Calculations on monoclinic Ga2B2N2SbAs [Pm] with r²SCAN yield an average distance d_avg from As to the 3 nearest atoms of 2.113 Å and an average distance d_avg from Sb to the 3 nearest atoms of 2.228 Å.
Calculations on monoclinic Li4As3PSe8 [Cm] with GGA-PBEsol yield an average distance d_avg from As to the 3 nearest atoms of 2.504 Å and an average distance d_avg from P to the 3 nearest atoms of 2.353 Å.
With PBE+D3(BJ), we obtain for orthorhombic AsP [Cmc21] an average distance d_avg from As to the 3 nearest atoms of 2.380 Å.